Simulation summary

zinc-blende GaP [F-43m], Mg on Ga's site next to N on P's site, in its lowest form at each charge by hybrid DFT (HSE06) (remark: not checked against measurements) => lowest principal value of the elastic dipole tensor for q = -1, EF = E_VBM (positive = expansive) -10.0 eV, P2 (principal elastic dipole components ordered P1 ≤ P2 ≤ P3, positive = expansive), q = -1, EF = E_VBM -10.0 eV, largest principal value of the elastic dipole tensor in charge state -1 with the Fermi level at the VBM (positive for lattice expansion) -7.3 eV
B4 ZnO, Zn-site vacancy neighboring a Ga atom occupying a Zn lattice site (V_Zn–Ga_Zn), charge-state-specific ground-state geometry by hybrid DFT (HSE06) (remark: not checked against measurements) => lowest principal value of the elastic dipole tensor for q = -1, EF = E_VBM (positive = expansive) -0.1 eV, P2 (principal elastic dipole components ordered P1 ≤ P2 ≤ P3, positive = expansive), q = -1, EF = E_VBM 0.7 eV, largest principal value of the elastic dipole tensor in charge state -1 with the Fermi level at the VBM (positive for lattice expansion) 0.9 eV